First-principles data

YIrSi in P2$_1$/c / r2SCAN meta-GGA / field gradient Vzz (Ir): 13.0 ×10²¹ V/m² / field gradient's asymmetry (Ir): 0.58 / quadrupole coupling size (Ir): 257 MHz / highest NQR line (Ir): 135 MHz
NbRuPtCu in Pmmm / r2SCAN meta-GGA / field gradient Vzz (Pt): 16.5 ×10²¹ V/m² / field gradient's asymmetry (Pt): 0.20
Cu2HgSnS4 in Pmn21 / r2SCAN meta-GGA / field gradient Vzz (Hg): -2.53 ×10²¹ V/m² / field gradient's asymmetry (Hg): 0.62
La$_2$Pd$_6$AuB in C2/m / r2SCAN meta-GGA / field gradient Vzz (La): 3.68 ×10²¹ V/m² / field gradient's asymmetry (La): 0.49 / quadrupole coupling size (La): 18.4 MHz / highest NQR line (La): 3.83 MHz / field gradient Vzz (Au): -39.7 ×10²¹ V/m² / field gradient's asymmetry (Au): 0.16
Sr$_4$Pt$_2$Ga$_3$ in C2/m / r2SCAN meta-GGA / field gradient Vzz (Pt): 16.0 ×10²¹ V/m² / field gradient's asymmetry (Pt): 0.16
Y$_2$Cu$_3$Au in Fmmm / r2SCAN meta-GGA / field gradient Vzz (Au): 32.9 ×10²¹ V/m² / field gradient's asymmetry (Au): 0.05 / quadrupole coupling size (Au): 436 MHz / highest NQR line (Au): 218 MHz
PtAg6 in R-3m / r2SCAN meta-GGA / field gradient Vzz (Pt): -1.95 ×10²¹ V/m² / field gradient's asymmetry (Pt): 0.00
Sc$_5$Ir$_2$Au$_2$ in Cmce / r2SCAN meta-GGA / field gradient Vzz (Ir): -15.1 ×10²¹ V/m² / field gradient's asymmetry (Ir): 0.74 / quadrupole coupling size (Ir): 298 MHz / highest NQR line (Ir): 162 MHz / field gradient Vzz (Au): -16.8 ×10²¹ V/m² / field gradient's asymmetry (Au): 0.20
Ba$_8$PtAu$_3$ in C222 / r2SCAN meta-GGA / field gradient Vzz (Pt): -1.84 ×10²¹ V/m² / field gradient's asymmetry (Pt): 0.33
LaPtAuAl$_5$ in Imm2 / r2SCAN meta-GGA / field gradient Vzz (Pt): 4.16 ×10²¹ V/m² / field gradient's asymmetry (Pt): 0.70
SrPtIn$_3$ in Pnma / r2SCAN meta-GGA / field gradient Vzz (Pt): 2.75 ×10²¹ V/m² / field gradient's asymmetry (Pt): 0.36
Y$_3$IrIn in Fmmm / r2SCAN meta-GGA / field gradient Vzz (Ir): -3.80 ×10²¹ V/m² / field gradient's asymmetry (Ir): 0.30 / quadrupole coupling size (Ir): 74.9 MHz / highest NQR line (Ir): 38.0 MHz
IrV2S4 in C2/m / r2SCAN meta-GGA / field gradient Vzz (Ir): 8.77 ×10²¹ V/m² / field gradient's asymmetry (Ir): 0.75 / quadrupole coupling size (Ir): 173 MHz / highest NQR line (Ir): 94.4 MHz
Pu2Ir3Al in R-3m / r2SCAN meta-GGA / field gradient Vzz (Ir): 29.2 ×10²¹ V/m² / field gradient's asymmetry (Ir): 0.76 / quadrupole coupling size (Ir): 576 MHz / highest NQR line (Ir): 314 MHz
Y$_3$AgZn in Cmcm / r2SCAN meta-GGA / field gradient Vzz (Ag): -0.98 ×10²¹ V/m² / field gradient's asymmetry (Ag): 0.26 / field gradient Vzz (Zn): -0.64 ×10²¹ V/m² / field gradient's asymmetry (Zn): 0.54 / quadrupole coupling size (Zn): 1.88 MHz / highest NQR line (Zn): 0.537 MHz
WCo$_2$Ir in Ama2 / r2SCAN meta-GGA / field gradient Vzz (Ir): -10.9 ×10²¹ V/m² / field gradient's asymmetry (Ir): 0.21 / quadrupole coupling size (Ir): 215 MHz / highest NQR line (Ir): 108 MHz
Sc4RuIr2 in R-3m / r2SCAN meta-GGA / field gradient Vzz (Ir): -0.72 ×10²¹ V/m² / field gradient's asymmetry (Ir): 0.00
CaMgAu$_2$Al in I$\bar{4}$m2 / r2SCAN meta-GGA / field gradient Vzz (Au): 18.0 ×10²¹ V/m² / field gradient's asymmetry (Au): 0.73 / quadrupole coupling size (Au): 238 MHz / highest NQR line (Au): 129 MHz
ScPt2Au in I-4m2 / r2SCAN meta-GGA / field gradient Vzz (Au): 14.2 ×10²¹ V/m² / field gradient's asymmetry (Au): 0.00
Ca$_8$Ir$_2$Ag in Cm / r2SCAN meta-GGA / field gradient Vzz (Ir): -8.10 ×10²¹ V/m² / field gradient's asymmetry (Ir): 0.17 / quadrupole coupling size (Ir): 160 MHz / highest NQR line (Ir): 80.3 MHz
SrMnAuP in P4/nmm / r2SCAN meta-GGA / field gradient Vzz (Au): 41.2 ×10²¹ V/m² / field gradient's asymmetry (Au): 0.00 / quadrupole coupling size (Au): 544 MHz / highest NQR line (Au): 272 MHz
BaHgSnS$_4$ in Pnn2 / r2SCAN+rVV10 / field gradient Vzz (Hg): -51.9 ×10²¹ V/m² / field gradient's asymmetry (Hg): 0.36 / quadrupole coupling size (Hg): 486 MHz / highest NQR line (Hg): 248 MHz
La$_2$HfIr$_4$Ge$_3$ in P$\bar{4}$m2 / r2SCAN meta-GGA / field gradient Vzz (Hf): 8.40 ×10²¹ V/m²
Ca$_2$Ir$_3$Ga in R$\bar{3}$m / r2SCAN meta-GGA / field gradient Vzz (Ir): -26.3 ×10²¹ V/m² / field gradient's asymmetry (Ir): 0.27
B19 WIr in Pmma / r2SCAN meta-GGA / field gradient Vzz (Ir): -7.70 ×10²¹ V/m² / field gradient's asymmetry (Ir): 0.63 / quadrupole coupling size (Ir): 152 MHz / highest NQR line (Ir): 80.9 MHz
CoNiIr in C2/m / r2SCAN meta-GGA / field gradient Vzz (Ir): -7.18 ×10²¹ V/m² / field gradient's asymmetry (Ir): 0.51 / quadrupole coupling size (Ir): 142 MHz / highest NQR line (Ir): 73.9 MHz
Ni$_5$PtAl$_2$ in Pbam / r2SCAN meta-GGA / field gradient Vzz (Pt): -18.5 ×10²¹ V/m² / field gradient's asymmetry (Pt): 0.42
Sc$_2$PtGa$_2$ in P4/mbm / r2SCAN meta-GGA / field gradient Vzz (Pt): 23.2 ×10²¹ V/m² / field gradient's asymmetry (Pt): 0.00
Nb$_2$PtAu in I4/mmm / r2SCAN meta-GGA / field gradient Vzz (Au): -13.2 ×10²¹ V/m² / field gradient's asymmetry (Au): 0.00 / quadrupole coupling size (Au): 175 MHz / highest NQR line (Au): 87.3 MHz
RbPbIrCl$_6$ in P$\bar{3}$1c / r2SCAN+rVV10 / field gradient Vzz (Ir): 1.47 ×10²¹ V/m² / field gradient's asymmetry (Ir): 0.00 / quadrupole coupling size (Ir): 29.0 MHz / highest NQR line (Ir): 14.5 MHz
CoPdPt in Cmcm / r2SCAN meta-GGA / field gradient Vzz (Pt): -7.74 ×10²¹ V/m² / field gradient's asymmetry (Pt): 0.25
Pd6PtBi in P4/mmm / r2SCAN meta-GGA / field gradient Vzz (Pt): -0.40 ×10²¹ V/m² / field gradient's asymmetry (Pt): 0.00